DFT results

Ru(0001)-(2×2) with 0.25 ML of O in hcp sites, surface Ru atom (bonded to 9 Ru, and to O of the adsorbate; 1.2 Å below the adsorbate-free surface's top heavy atom) beside intact adsorbed tBuCOOH, adsorbed at a surface density of 0.99 × 10¹⁴ per cm² by r2SCAN+rVV10 => Ru-Ru bond length (min) 2.57 Å, longest Ru–Ru bond 2.72 Å, r(Ru_surf–O_ads) 2.11 Å
Si₂Cl₆ on O-terminated TiN(111), with a full O layer occupying the next N layer's sites, intact molecule, surface coverage 1.08 nm^-2 by r2SCAN+rVV10 (remark: not checked against measurements; an idealized termination) => Ead (negative values indicate attraction to the surface) -0.56 eV
adsorbate-free W(110), N atom (bonded to 2 C and Si, and to W of the surface; one of 2 alike) of intact adsorbed SiMe2(NMe2)2, adsorbed at a surface density of 0.88 × 10¹⁴ per cm² by r2SCAN ΔSCF on r2SCAN+rVV10 geometries (remark: not checked against measurements; at best metastable, as a reacted form is lower) => EB(N 1s) + Φ(adsorbate-free surface) − EB(N 1s, N bonded to 2 C and Si in SiMe2(NMe2)2 gas) 1.13 eV, initial-state part of the N 1s shift (relative to N bonded to 2 C and Si in gaseous SiMe2(NMe2)2, after adding the adsorbate-free surface's work function) 3.55 eV, final-state (screening) part of the N 1s shift (relative to N bonded to 2 C and Si in gaseous SiMe2(NMe2)2, after adding the adsorbate-free surface's work function) -2.42 eV
an adlayer of acac on Co/Si-terminated CoSi2(110), 1.21 nm² cell, acac: acetylacetonate by r2SCAN+rVV10//rev-vdW-DF2 (remark: not checked against measurements; the surface itself rearranges) => Ē_f per adsorbate (θ = 4.1 nm⁻², zero of energy: CH₄(g), H₂O(g), H₂(g)) 5.25 eV
pseudomorphic iron on iridium (111) by RPBE (remark: the same calculation in r2SCAN+rVV10 missed its lab check on wetting) => differential formation energy per atom of monolayer 1, unstrained bulk metal reference (wetting if negative) 0.06 eV, difference in surface energy between the 1 ML-covered and clean substrate, film atoms referenced to the bulk metal 0.14 J/m2, binding energy per atom of the first monolayer relative to free atoms (positive = bound) 4.21 eV, energy per atom to bury the first monolayer beneath the top substrate layer -0.39 eV
protolytic elimination of HF from InF₃ + N₂H₄ to form In(NH₂NH)F₂ in the gas phase by ωB97M-V//ωB97X-D3(BJ) => reaction enthalpy ΔHr (298 K) 30.4 kJ mol⁻¹, reaction Gibbs energy ΔrG at 100 °C and 1 bar 30.2 kJ mol⁻¹, reaction Gibbs energy ΔrG at 200 °C and 1 bar 30.2 kJ mol⁻¹, reaction Gibbs energy ΔrG at 300 °C and 1 bar 30.1 kJ mol⁻¹, reaction Gibbs energy ΔrG at 400 °C and 1 bar 29.8 kJ mol⁻¹
gaseous GeH2⁻, doublet, anion of: germylene by ωB97X-D3(BJ) => harmonic frequency 1 of 3 (lowest to highest) 902 cm^-1, harmonic frequency 2 of 3 (lowest to highest) 1780 cm^-1, harmonic frequency 3 of 3 (lowest to highest) 1784 cm^-1
gaseous AuF3, name: gold trifluoride by ωB97X-D3(BJ) => ZPE 0.157 eV